Calculated properties

Compound, Symmetry, Case, Functional, Remark, Result
tetragonal Os2BaP2, "I4/mmm, No. 139", -, DFT (r2SCAN), -, barium electric field gradient (Vzz) -12.3 ×10²¹ V/m²; Ba quadrupolar asymmetry parameter ηQ 0.00; Ba quadrupolar coupling constant CQ (absolute value) 70.0 MHz; highest-frequency Ba NQR line 35.0 MHz; phosphorus electric field gradient (Vzz) -2.19 ×10²¹ V/m²; P quadrupolar asymmetry parameter ηQ 0.00
Mn2Ru, Fd-3m, -, DFT (r2SCAN), -, optical absorption per unit volume of a small spherical particle in water between 400 and 700 nm 9.4 μm²/μm³; optical absorption per unit volume of a small spherical particle in water between 700 and 1350 nm 3.6 μm²/μm³
trigonal InSiO3, "P-31m, No. 162", -, DFT (r2SCAN), -, average net Bader charge per In atom 1.37 e; average net Bader charge per Si atom 3.33 e; average net Bader charge per O atom -1.57 e
Ca3H5Br, Cmcm, -, DFT (r2SCAN), -, electron effective mass mn* (density of states) 1.2 m_0; effective density of states in the conduction band at room temperature 3.3e+19 cm⁻³; energy separation between the two lowest conduction bands 0.48 eV; valence-band hole effective mass 0.76 m_0; hole density-of-states effective mass 1.2 m_0; effective density of states for holes at room temperature 3.2e+19 cm⁻³
orthorhombic U2Tl2S5, "Cmce, No. 64", -, r2SCAN+rVV10, -, occupation n_3p per S atom 4.4; mean energy of the filled sulfur 3p states measured from the valence band edge -2.77 eV
Pt2NbAl, P4/mmm, -, DFT (r2SCAN), -, optical absorption per unit volume of a small spherical particle in water between 400 and 700 nm 16 μm²/μm³; optical absorption per unit volume of a small spherical particle in water between 700 and 1350 nm 5.4 μm²/μm³
Ca6AgAu3, P21/m, -, DFT (r2SCAN), -, occupation n_4d per Ag atom 9.9; centroid of the occupied Ag 4d PDOS (EF = 0) -5.16 eV; occupation n_5d per Au atom 9.9; centroid of the occupied Au 5d PDOS (EF = 0) -4.84 eV
Ba2Pd4InGe, P-3m1, -, DFT (r2SCAN), -, mean Ba Bader volume 28.9 Å^3; mean Pd Bader volume 23.6 Å^3; mean In Bader volume 23.0 Å^3; mean Ge Bader volume 23.4 Å^3
Co2Pt, I41/amd, -, DFT (r2SCAN), -, density of states at the Fermi energy 0.80 per eV per atom
orthorhombic SnV6Ge, "Amm2, No. 38", -, DFT (r2SCAN), -, V–V nearest-neighbor distance 2.49 Å; V–Ge nearest-neighbor distance 2.62 Å; V–Sn nearest-neighbor distance 2.65 Å
triclinic Rb2(C6HO4Cl2)2(C6H2O4Cl2)·6H2O, "P-1, No. 2", -, r2SCAN+rVV10, -, electron effective mass along c 3.3 m_0
tetragonal manganese aluminum (MnAl), "P4/nmm, No. 129", -, DFT (r2SCAN), -, manganese electric field gradient (Vzz) 1.00 ×10²¹ V/m²; Mn quadrupolar asymmetry parameter ηQ 0.62; Mn quadrupolar coupling constant CQ (absolute value) 7.99 MHz; highest-frequency Mn NQR line 2.25 MHz; aluminum electric field gradient (Vzz) -1.40 ×10²¹ V/m²; Al quadrupolar asymmetry parameter ηQ 0.15
triclinic C3H8N10O, "P-1, No. 2", -, r2SCAN with spin–orbit coupling, -, spin-orbit-induced spin splitting in the valence band 0.00 meV; VB spin-splitting coefficient α 0.00 eV Å; spin splitting ΔCB 0.00 meV; coefficient α of the linear-in-k spin splitting in the conduction band 0.00 eV Å
Ba2AuIn3Sn4, P-4m2, 119Sn Mössbauer spectrum, DFT (r2SCAN), -, average Mössbauer isomer shift (IS) referenced to CaSnO3 or SnO2 2.23 mm/s
tetragonal Sn3RhY, "I4mm, No. 107", -, DFT (r2SCAN), -, occupation n_4d per Y atom 2.0; centroid of the occupied Y 4d PDOS (EF = 0) -2.47 eV; occupation n_4d per Rh atom 8.5; centroid of the occupied Rh 4d PDOS (EF = 0) -3.04 eV; occupation n_5s per Sn atom 1.4; centroid of the occupied Sn 5s PDOS (EF = 0) -7.72 eV
RaZnOS, Cmcm, -, DFT (r2SCAN), -, formation energy per atom -1.97 eV/atom
RbCoRhSe3, P21/m, -, DFT (r2SCAN), -, rubidium electric field gradient (Vzz) -4.19 ×10²¹ V/m²; Rb quadrupolar asymmetry parameter ηQ 0.73; Rb quadrupolar coupling constant CQ (absolute value) 13.5 MHz; highest-frequency Rb NQR line 7.35 MHz; cobalt electric field gradient (Vzz) -4.14 ×10²¹ V/m²; Co quadrupolar asymmetry parameter ηQ 0.71
Fr2PbBr2Cl2, I4/mmm, -, r2SCAN+rVV10 shifted to the HSE06 gap, -, refractive index extrapolated to infinite wavelength 1.85; clamped-ion dielectric permittivity ε(∞) 3.44; index of refraction n for 589 nm light 1.92; birefringence in the long-wavelength limit 0.023; birefringence Δn at 589 nm 0.012; Abbe number Vd 15
monoclinic RaAs3, "C2/m, No. 12", -, r2SCAN+rVV10, -, interband imaginary permittivity ε″ at 3 eV 11; interband imaginary permittivity ε″ at 5 eV 9.5
Sc6OsO12, R-3, -, DFT (r2SCAN), -, Os–O nearest-neighbor distance 1.92 Å; Sc–O nearest-neighbor distance 2.03 Å
triclinic C7H7N5O2S, "P-1, No. 2", -, r2SCAN+rVV10, -, computed bandgap 3.91 eV
triclinic GaKAs2O7, "P-1, No. 2", -, r2SCAN shifted to the HSE06 gap, -, lowest photon energy with direct absorption coefficient α_dir ≥ 1 μm⁻¹ 5.55 eV; computed E_onset − Eg 0.49 eV; lowest photon energy with direct absorption coefficient α_dir ≥ 10 μm⁻¹ 6.31 eV; direct optical absorption coefficient α at λ = 589 nm 0.00 per μm; ideal solar cell efficiency for a 0.5 μm thick absorber with direct absorption only 0.0 %
AuH3SI3, Pc, -, r2SCAN+rVV10, -, "plasma energy 2.75 eV; RMS Fermi velocity 10.2 ×10⁵ m/s; ρ·λ 66.6 ×10⁻¹⁶ Ω m²; ħω_p,min 0.49 eV; maximum plasma frequency 4.71 eV; resistivity scaling figure of merit ρλ for the best axis 22.8 ×10⁻¹⁶ Ω m²"
tetragonal Zn4AgBa5, "P4/mmm, No. 123", -, DFT (r2SCAN), "metallic, and in good metals electrons carry most of the heat", bulk modulus divided by modulus of rigidity 1.56; longitudinal elastic wave velocity (vl) 2.88 km s⁻¹; transverse speed of sound 1.69 km s⁻¹; vm 1.88 km s⁻¹; Debye temperature θD 172 K; κ_min 0.33 W/m·K